{"formula": "the aqueous cleavage of the Si-C bond of SiF3-CH3 (a cluster model of a low-k organosilicate) by water", "case": "3 further explicit waters, in pure water, an alternative to the lowest path found, associative path", "xc": "PBE0-D3(BJ)/SMD//B3LYP-D4", "remark": "this method missed its lab check", "Gibbs energy of activation at 25 °C taken as the largest increase from the reactants or any preceding minimum [kJ mol⁻¹]": 147.5}
{"formula": "attack by HF(aq) on the SiON model cluster Si(OSiH3)(NH2)2-NHSiH3 with rupture of the Si–N bond", "case": "3 additional explicit water molecules, 1 M etchant, associative pathway, not the lowest path found", "xc": "ωB97M-V/C-PCM//B3LYP-D4", "remark": "this method missed its lab check; ωB97M-V's Si-N barriers are far below those from measured etch rates", "Gibbs energy of activation at 25 °C taken as the largest increase from the reactants or any preceding minimum [kJ mol⁻¹]": 77.3}
{"formula": "Si-N bond breaking in silicon nitride (modeled by the cluster SiF3-NHSiH3) by H2O with assistance from 1,2-ethanediamine in aqueous solution", "case": "1 M etchant, 3 more waters treated explicitly, associative channel", "xc": "LC-ωPBE-D3(BJ)/SMD//B3LYP-D4", "remark": "this method missed its lab check; another path, with a much lower barrier, may be taken instead; ωB97M-V's Si-N barriers are far below those from measured etch rates", "Gibbs energy of activation at 25 °C taken as the largest increase from the reactants or any preceding minimum [kJ mol⁻¹]": 47.0, "decadic logarithm of the Eyring–Polanyi rate per bond in s⁻¹ at 25 °C with etchant at 1 mol dm⁻³": 4.6}
{"formula": "rupture of the Ge–H bond in GeH(GeH3)2-H (a cluster representing germanium) on reaction with OH⁻ in aqueous medium", "case": "1 M etchant, +4 explicit H2O, direct reaction, no adduct formed", "xc": "r2SCAN-D4/SMD//B3LYP-D4", "remark": "this method missed its lab check; ωB97M-V's barriers for Ge and SiGe are far above those from measured etch rates", "Gibbs energy of activation at 25 °C taken as the largest increase from the reactants or any preceding minimum [kJ mol⁻¹]": 120.7, "decadic logarithm of the Eyring–Polanyi rate per bond in s⁻¹ at 25 °C with etchant at 1 mol dm⁻³": -8.3}
{"formula": "Sn-O hydrolysis step in acidic wet etching of SnO2 (modeled by the Sn(OH)3-OSn(OH)3 cluster) with aqueous H3O⁺", "case": "1 M etchant, +2 explicit H2O, hydrolytic cleavage", "xc": "ωB97M-V/SMD//B3LYP-D4", "remark": "this method missed its lab check; the metal has fewer neighbors than in many solids, so may react far more easily than its film; the metal may hold too few waters; ωB97M-V's barriers on metals are below measured ones; forms with a further bridge, which can be much lower, were left out", "Gibbs energy of activation at 25 °C taken as the largest increase from the reactants or any preceding minimum [kJ mol⁻¹]": 55.0, "decadic logarithm of the Eyring–Polanyi rate per bond in s⁻¹ at 25 °C with etchant at 1 mol dm⁻³": 3.2}
{"formula": "aqueous cleavage of the Ge-F bond of [GeF5-F]²⁻ by water", "case": "3 further explicit waters, in pure water, dissociative path", "xc": "ωB97M-V/SMD//B3LYP-D4", "remark": "this method missed its lab check; continuum solvation is poor at so high a charge", "Gibbs energy of activation at 25 °C taken as the largest increase from the reactants or any preceding minimum [kJ mol⁻¹]": 93.8, "log10 of the Eyring rate constant per bond (s⁻¹) in pure water at 25 °C": -3.6}
{"formula": "cleavage of the Si–C bond in Si(CH3)2(OH)-CH3, a molecular model of low-k organosilicate glass, by the HF2⁻ ion in water", "case": "1 M etchant, +3 explicit H2O, direct reaction, no adduct formed", "xc": "r2SCAN-D4/SMD//B3LYP-D4", "remark": "this method missed its lab check; B3LYP-D4 and ωB97M-V disagree, so the saddle may be misplaced", "Gibbs energy of activation at 25 °C taken as the largest increase from the reactants or any preceding minimum [kJ mol⁻¹]": 152.7, "decadic logarithm of the Eyring–Polanyi rate per bond in s⁻¹ at 25 °C with etchant at 1 mol dm⁻³": -14.0}
{"formula": "Si–Ge bond cleavage in SiH(OH)2-GeH3 (a cluster model of SiGe) by OH⁻ in aqueous solution", "case": "1 M etchant, 3 more waters treated explicitly, associative channel", "xc": "PBE0-D3(BJ)/SMD//B3LYP-D4", "remark": "this method missed its lab check; ωB97M-V's barriers for Ge and SiGe are far above those from measured etch rates", "Gibbs energy of activation at 25 °C taken as the largest increase from the reactants or any preceding minimum [kJ mol⁻¹]": 50.9, "decadic logarithm of the Eyring–Polanyi rate per bond in s⁻¹ at 25 °C with etchant at 1 mol dm⁻³": 3.9}
{"formula": "rupture of the Ge–H bond of the Ge model cluster GeH(GeH3)2–H by HF(aq)", "case": "1 M etchant, +3 explicit H2O, direct reaction, no adduct formed", "xc": "ωB97M-V/C-PCM//B3LYP-D4", "remark": "this method missed its lab check; ωB97M-V's barriers for Ge and SiGe are far above those from measured etch rates", "Gibbs energy of activation at 25 °C taken as the largest increase from the reactants or any preceding minimum [kJ mol⁻¹]": 154.7, "decadic logarithm of the Eyring–Polanyi rate per bond in s⁻¹ at 25 °C with etchant at 1 mol dm⁻³": -14.3}
{"formula": "Si–Si bond rupture in aqueous medium with HCl as the etching species (silicon represented by the cluster Si(SiH3)2(OH)–SiH3)", "case": "3 extra explicit H2O, [preassociated etchant] = 1 M, direct route, no adduct", "xc": "ωB97M-V/C-PCM//B3LYP-D4", "remark": "this method missed its lab check", "Gibbs energy of activation at 25 °C taken as the largest increase from the reactants or any preceding minimum [kJ mol⁻¹]": 132.5, "log10 of the Eyring rate constant per bond (s⁻¹) at 25 °C and 1 M preassociated etchant": -10.4}
{"formula": "attack of HCl(aq) that breaks the Si–N bond of Si(NHSiH3)2(OH)-NHSiH3 (a cluster representing silicon nitride)", "case": "3 extra explicit H2O, [preassociated etchant] = 1 M, associative mechanism", "xc": "ωB97M-V/C-PCM//B3LYP-D4", "remark": "this method missed its lab check; ωB97M-V's Si-N barriers are far below those from measured etch rates", "Gibbs energy of activation at 25 °C taken as the largest increase from the reactants or any preceding minimum [kJ mol⁻¹]": 44.3, "log10 of the Eyring rate constant per bond (s⁻¹) at 25 °C and 1 M preassociated etchant": 5.0}
{"formula": "aqueous cleavage of the Si-O bond of Si(C2H5)(OH)2-OSiH3 (a cluster model of a low-k film or a silane's monolayer) by OH⁻", "case": "1 M etchant, 3 more waters treated explicitly, associative channel", "xc": "ωB97M-V/C-PCM//B3LYP-D4", "remark": "this method missed its lab check", "Gibbs energy of activation at 25 °C taken as the largest increase from the reactants or any preceding minimum [kJ mol⁻¹]": 60.4, "decadic logarithm of the Eyring–Polanyi rate per bond in s⁻¹ at 25 °C with etchant at 1 mol dm⁻³": 2.2}
{"formula": "HCl-induced splitting of Sc(OH)2(H2O)-OSc(OH)2(H2O) (Sc2O3 model cluster) at its Sc–O bond under aqueous conditions", "case": "pathway with the new ligand coordinating to the metal first, 3 additional explicit waters, preformed etchant complex at 1 mol/L", "xc": "PBE0-D3(BJ)/SMD//B3LYP-D4", "remark": "this method missed its lab check; the metal has fewer neighbors than in many solids, so may react far more easily than its film; the metal may hold too few waters; ωB97M-V's barriers on metals are below measured ones; forms with a further bridge, which can be much lower, were left out", "Gibbs energy of activation at 25 °C taken as the largest increase from the reactants or any preceding minimum [kJ mol⁻¹]": 51.1, "log10 of the Eyring rate constant per bond (s⁻¹) at 25 °C and 1 M preassociated etchant": 3.8}
{"formula": "aqueous cleavage of the Si-O bond of Si(OH)2-O in the ring Si(OH)2O(Si(OH)2O)2 (a cluster model of strained SiO2) by acid hydrolysis with H3O⁺", "case": "3 additional explicit water molecules, 1 M etchant, associative pathway, not the lowest path found", "xc": "LC-ωPBE-D3(BJ)/SMD//B3LYP-D4", "remark": "this method missed its lab check; probably too high, as the hydronium must stay beside the bond", "Gibbs energy of activation at 25 °C taken as the largest increase from the reactants or any preceding minimum [kJ mol⁻¹]": 96.0}
{"formula": "aqueous cleavage of the Si-O bond of SiF3-OSi(CH3)3 (a cluster model of a silylated oxide or low-k film) by H3PO4", "case": "1 M etchant, 3 more waters treated explicitly, associative channel", "xc": "PBE0-D3(BJ)/SMD//B3LYP-D4", "remark": "this method missed its lab check", "Gibbs energy of activation at 25 °C taken as the largest increase from the reactants or any preceding minimum [kJ mol⁻¹]": 55.6, "decadic logarithm of the Eyring–Polanyi rate per bond in s⁻¹ at 25 °C with etchant at 1 mol dm⁻³": 3.1}
{"formula": "Ge–Si bond cleavage in GeH3-SiH3 (a cluster model of SiGe) by OH⁻ in aqueous solution", "case": "1 M etchant, +3 explicit H2O, direct reaction, no adduct formed", "xc": "DLPNO-CCSD(T)/CBS//B3LYP-D4 plus ωB97M-V/SMD solvation", "remark": "this method missed its lab check; ωB97M-V's barriers for Ge and SiGe are far above those from measured etch rates", "Gibbs energy of activation at 25 °C taken as the largest increase from the reactants or any preceding minimum [kJ mol⁻¹]": 123.3, "decadic logarithm of the Eyring–Polanyi rate per bond in s⁻¹ at 25 °C with etchant at 1 mol dm⁻³": -8.8}